gas-phase protolysis Cu(P(CH3)3)Cp + HCl → Cu(P(CH3)3)Cl + CpH by transition-state theory with Eckart tunneling on ωB97M-V//ωB97X-D3(BJ) (remark: this method missed its lab check on rates) => log10 of the rate constant in cm³ molecule⁻¹ s⁻¹ (100 °C, high-pressure limit) -14.9, log10 of the rate constant in cm³ molecule⁻¹ s⁻¹ (200 °C, high-pressure limit) -14.7, log10 of the rate constant in cm³ molecule⁻¹ s⁻¹ (300 °C, high-pressure limit) -14.5, log10 of the rate constant in cm³ molecule⁻¹ s⁻¹ (400 °C, high-pressure limit) -14.3
gas-phase reaction GeHI3 + HI → GeI4 + H2 by transition-state theory with Eckart tunneling on PW6B95-D3(BJ)//ωB97X-D3(BJ) (remark: the same calculation in ωB97M-V missed its lab check on rates) => log10 of the rate constant in cm³ molecule⁻¹ s⁻¹ (100 °C, high-pressure limit) -35.8, log10 of the rate constant in cm³ molecule⁻¹ s⁻¹ (200 °C, high-pressure limit) -31.1, log10 of the rate constant in cm³ molecule⁻¹ s⁻¹ (300 °C, high-pressure limit) -28.0, log10 of the rate constant in cm³ molecule⁻¹ s⁻¹ (400 °C, high-pressure limit) -25.8
gas-phase reaction BCl2NH2 + NH3 → BCl(NH2)2 + HCl by transition-state theory with Eckart tunneling on ωB97M-V//ωB97X-D3(BJ) (remark: this method missed its lab check on rates) => log10 of the rate constant in cm³ molecule⁻¹ s⁻¹ (100 °C, high-pressure limit) -18.5, log10 of the rate constant in cm³ molecule⁻¹ s⁻¹ (200 °C, high-pressure limit) -17.3, log10 of the rate constant in cm³ molecule⁻¹ s⁻¹ (300 °C, high-pressure limit) -16.6, log10 of the rate constant in cm³ molecule⁻¹ s⁻¹ (400 °C, high-pressure limit) -16.0
protonolysis channel of the gas-phase Ga(CH3)3 + (CH3)2NNH2 reaction leading to Ga(CH3N(CH3)NH)(CH3)2 + CH4 by transition-state theory with Eckart tunneling on CCSD(T)//ωB97X-D3(BJ) (remark: the same calculation in ωB97M-V missed its lab check on rates; its basis overbinds saddles with such heavy atoms, so the barrier is probably too low) => log10 of the rate constant in cm³ molecule⁻¹ s⁻¹ (100 °C, high-pressure limit) -22.5, log10 of the rate constant in cm³ molecule⁻¹ s⁻¹ (200 °C, high-pressure limit) -21.1, log10 of the rate constant in cm³ molecule⁻¹ s⁻¹ (300 °C, high-pressure limit) -20.0, log10 of the rate constant in cm³ molecule⁻¹ s⁻¹ (400 °C, high-pressure limit) -19.2
gas-phase oxidative addition of Si2H6 to Cu(acac) to form Cu(SiH3)2(acac), acac: acetylacetonate by transition-state theory with Eckart tunneling on r2SCAN-D4//ωB97X-D3(BJ) (remark: the same calculation in ωB97M-V missed its lab check on rates; in ωB97M-V at 300 °C it's limited by collisions, so only an upper bound; overstated, as the saddle lies below the reactants; may be far slower at low pressure) => log10 of the rate constant in cm³ molecule⁻¹ s⁻¹ (100 °C, high-pressure limit) -9.5, log10 of the rate constant in cm³ molecule⁻¹ s⁻¹ (200 °C, high-pressure limit) -9.4, log10 of the rate constant in cm³ molecule⁻¹ s⁻¹ (300 °C, high-pressure limit) -9.4, log10 of the rate constant in cm³ molecule⁻¹ s⁻¹ (400 °C, high-pressure limit) -9.4
protonolysis channel of the gas-phase ZrCl4 + CH3C(O)OH reaction leading to Zr(CH3C(O)O)Cl3 + HCl by transition-state theory with Eckart tunneling on PW6B95-D3(BJ)//ωB97X-D3(BJ) (remark: the same calculation in ωB97M-V missed its lab check on rates) => log10 of the rate constant in cm³ molecule⁻¹ s⁻¹ (100 °C, high-pressure limit) -15.2, log10 of the rate constant in cm³ molecule⁻¹ s⁻¹ (200 °C, high-pressure limit) -15.0, log10 of the rate constant in cm³ molecule⁻¹ s⁻¹ (300 °C, high-pressure limit) -14.9, log10 of the rate constant in cm³ molecule⁻¹ s⁻¹ (400 °C, high-pressure limit) -14.7
gas-phase oxidative addition NbCp(CO)3 + CH3CH2I → Nb(C2H5)CpI(CO)3 by transition-state theory with Eckart tunneling on PBE0-D3(BJ)//ωB97X-D3(BJ) (remark: the same calculation in ωB97M-V missed its lab check on rates; may be far slower at low pressure; backside and radical paths weren't searched) => log10 of the rate constant in cm³ molecule⁻¹ s⁻¹ (100 °C, high-pressure limit) -17.2, log10 of the rate constant in cm³ molecule⁻¹ s⁻¹ (200 °C, high-pressure limit) -16.9, log10 of the rate constant in cm³ molecule⁻¹ s⁻¹ (300 °C, high-pressure limit) -16.6, log10 of the rate constant in cm³ molecule⁻¹ s⁻¹ (400 °C, high-pressure limit) -16.4
Ir(hfac)(CO)2 + H2O → IrH(hfac)(OH)(CO)2 (gas phase, oxidative addition), hfac: hexafluoroacetylacetonate by transition-state theory with Eckart tunneling on PBE0-D3(BJ)//ωB97X-D3(BJ) (remark: the same calculation in ωB97M-V missed its lab check on rates; may be far slower at low pressure) => log10 of the rate constant in cm³ molecule⁻¹ s⁻¹ (100 °C, high-pressure limit) -34.8, log10 of the rate constant in cm³ molecule⁻¹ s⁻¹ (200 °C, high-pressure limit) -30.3, log10 of the rate constant in cm³ molecule⁻¹ s⁻¹ (300 °C, high-pressure limit) -27.4, log10 of the rate constant in cm³ molecule⁻¹ s⁻¹ (400 °C, high-pressure limit) -25.2
abstraction reaction Co(TMEDA)Cl2 + NH2 -> Co(CH3N(CH3)CH2CHN(CH3)CH3)Cl2 + NH3 (gas phase), tmeda: tetramethylethylenediamine by transition-state theory with Eckart tunneling on PBE0-D3(BJ)//ωB97X-D3(BJ) (remark: not checked against measurements; spin-contaminated) => log10 of the rate constant in cm³ molecule⁻¹ s⁻¹ (100 °C, high-pressure limit) -11.0, log10 of the rate constant in cm³ molecule⁻¹ s⁻¹ (200 °C, high-pressure limit) -11.6, log10 of the rate constant in cm³ molecule⁻¹ s⁻¹ (300 °C, high-pressure limit) -11.9, log10 of the rate constant in cm³ molecule⁻¹ s⁻¹ (400 °C, high-pressure limit) -12.1
gas-phase reaction SiF4 + CH3SH → SiF3SCH3 + HF by transition-state theory with Eckart tunneling on r2SCAN-D4//ωB97X-D3(BJ) (remark: the same calculation in ωB97M-V missed its lab check on rates) => log10 of the rate constant in cm³ molecule⁻¹ s⁻¹ (100 °C, high-pressure limit) -32.5, log10 of the rate constant in cm³ molecule⁻¹ s⁻¹ (200 °C, high-pressure limit) -28.6, log10 of the rate constant in cm³ molecule⁻¹ s⁻¹ (300 °C, high-pressure limit) -25.9, log10 of the rate constant in cm³ molecule⁻¹ s⁻¹ (400 °C, high-pressure limit) -24.1
gas-phase reaction GeH2(OCH3)2 + CH3OH → GeH(OCH3)3 + H2 by transition-state theory with Eckart tunneling on r2SCAN-D4//ωB97X-D3(BJ) (remark: the same calculation in ωB97M-V missed its lab check on rates) => log10 of the rate constant in cm³ molecule⁻¹ s⁻¹ (100 °C, high-pressure limit) -31.1, log10 of the rate constant in cm³ molecule⁻¹ s⁻¹ (200 °C, high-pressure limit) -27.7, log10 of the rate constant in cm³ molecule⁻¹ s⁻¹ (300 °C, high-pressure limit) -25.4, log10 of the rate constant in cm³ molecule⁻¹ s⁻¹ (400 °C, high-pressure limit) -23.7
the gas-phase oxidative addition Rh(C2H4)2(acac) + CH4 → RhH(C2H4)2(acac)(CH3), acac: acetylacetonate by transition-state theory with Eckart tunneling on r2SCAN-D4//ωB97X-D3(BJ) (remark: the same calculation in ωB97M-V missed its lab check on rates; may be far slower at low pressure) => log10 of the rate constant in cm³ molecule⁻¹ s⁻¹ (100 °C, high-pressure limit) -32.7, log10 of the rate constant in cm³ molecule⁻¹ s⁻¹ (200 °C, high-pressure limit) -28.4, log10 of the rate constant in cm³ molecule⁻¹ s⁻¹ (300 °C, high-pressure limit) -25.6, log10 of the rate constant in cm³ molecule⁻¹ s⁻¹ (400 °C, high-pressure limit) -23.5
the gas-phase ligand exchange Ni(Me-amd)2 + AlH3 → NiH(Me-amd) + AlH2(Me-amd), Me-amd: N,N'-dimethylacetamidinate by transition-state theory with Eckart tunneling on PW6B95-D3(BJ)//ωB97X-D3(BJ) (remark: not checked against measurements; in ωB97M-V at 300 °C it's limited by collisions, so only an upper bound; needs a change of spin, so may be far slower; overstated, as the saddle lies below the reactants; the pair may be trapped as a complex) => log10 of the rate constant in cm³ molecule⁻¹ s⁻¹ (100 °C, triplet path, high-pressure limit) -9.4, log10 of the rate constant in cm³ molecule⁻¹ s⁻¹ (200 °C, triplet path, high-pressure limit) -9.3, log10 of the rate constant in cm³ molecule⁻¹ s⁻¹ (300 °C, triplet path, high-pressure limit) -9.3, log10 of the rate constant in cm³ molecule⁻¹ s⁻¹ (400 °C, triplet path, high-pressure limit) -9.2
gas-phase insertion pathway from GeH4 + SiHCl to GeH3SiH2Cl by transition-state theory with Eckart tunneling on r2SCAN-D4//ωB97X-D3(BJ) (remark: the same calculation in ωB97M-V missed its lab check on rates; a lower saddle may exist; may be far slower at low pressure) => log10 of the rate constant in cm³ molecule⁻¹ s⁻¹ (100 °C, high-pressure limit) -11.1, log10 of the rate constant in cm³ molecule⁻¹ s⁻¹ (200 °C, high-pressure limit) -11.4, log10 of the rate constant in cm³ molecule⁻¹ s⁻¹ (300 °C, high-pressure limit) -11.6, log10 of the rate constant in cm³ molecule⁻¹ s⁻¹ (400 °C, high-pressure limit) -11.7
the gas-phase protolysis MoOCl3 + HN(CH3)2 → MoO(N(CH3)2)Cl2 + HCl by transition-state theory with Eckart tunneling on ωB97M-V//ωB97X-D3(BJ) (remark: this method missed its lab check on rates; the pair may be trapped as a complex) => log10 of the rate constant in cm³ molecule⁻¹ s⁻¹ (100 °C, high-pressure limit) -17.6, log10 of the rate constant in cm³ molecule⁻¹ s⁻¹ (200 °C, high-pressure limit) -17.1, log10 of the rate constant in cm³ molecule⁻¹ s⁻¹ (300 °C, high-pressure limit) -16.7, log10 of the rate constant in cm³ molecule⁻¹ s⁻¹ (400 °C, high-pressure limit) -16.4
gas-phase reaction SiF(CH3)3 + HF → SiF2(CH3)2 + CH4 by transition-state theory with Eckart tunneling on CCSD(T)//ωB97X-D3(BJ) (remark: the same calculation in ωB97M-V missed its lab check on rates) => log10 of the rate constant in cm³ molecule⁻¹ s⁻¹ (100 °C, high-pressure limit) -32.6, log10 of the rate constant in cm³ molecule⁻¹ s⁻¹ (200 °C, high-pressure limit) -28.6, log10 of the rate constant in cm³ molecule⁻¹ s⁻¹ (300 °C, high-pressure limit) -25.9, log10 of the rate constant in cm³ molecule⁻¹ s⁻¹ (400 °C, high-pressure limit) -24.0